First-principles data

Sc<sub>2</sub>PdGe (P2<sub>1</sub>/m) by DFT (r2SCAN) => shear modulus 53 GPa, Young's modulus 135 GPa
BaCaGe (Pnma) by r2SCAN+rVV10 => shear modulus 20 GPa, Young's modulus 51 GPa
CdIn<sub>4</sub>Bi<sub>4</sub>S (R3m) by r2SCAN+rVV10 => shear modulus 16 GPa, Young's modulus 42 GPa
ZrFeGe2 (Pbam) by DFT (r2SCAN) => shear modulus 80 GPa, Young's modulus 200 GPa
Nb5Cu (P4/mmm) by DFT (r2SCAN) => shear modulus 35 GPa, Young's modulus 99 GPa
MoCd11As24 (P2) by r2SCAN+rVV10 => shear modulus 17 GPa, Young's modulus 45 GPa
1T-ZrTe<sub>2</sub> (P-3m1) by r2SCAN+D4 => shear modulus 18 GPa, Young's modulus 43 GPa
Y3BiS6 (P21/m) by r2SCAN+rVV10 => shear modulus 41 GPa, Young's modulus 105 GPa
Fe6CoSi (R3m) by r2SCAN+rVV10 => shear modulus 87 GPa, Young's modulus 226 GPa
C<sub>4</sub>N<sub>6</sub> (Cmce) by DFT (r2SCAN) => shear modulus 4 GPa, Young's modulus 9 GPa
ZrGe<sub>2</sub> (Cmcm) by DFT (r2SCAN) => shear modulus 80 GPa, Young's modulus 194 GPa
AgCu3In4Te8 (P1) by r2SCAN+rVV10 => shear modulus 19 GPa, Young's modulus 51 GPa